First-principles data

Formula, System, Theory, Remark, "ΔE_ads, reactive, from the gas phase (exothermic < 0) [eV]"
"HfBr4 adsorbed on dried amorphous SiO2, with strained, exposed Si and 1.4 free OH per nm²", "coverage 0.69 per nm², reacted: split into HfBr3 (on O and Si) and Br (on Si), 1 Br-Hf bond opened", r2SCAN+rVV10, "this method missed its lab check; one small patch, and a learned potential made the glass; the surface is metastable, as it has a lower form; other products may be lower", -3.59
"MoO2Cl2 adsorption on NH2- and H-covered Si(100)-2×1, one NH2 and one H per dimer, all NH2 on the same side of the row", "coverage 0.85 per nm², reacted: split into MoOCl2 (on N) and O (on Si), 1 Mo-O bond opened", rev-vdW-DF2//r2SCAN+rVV10, not checked against measurements; other products may be lower, -2.05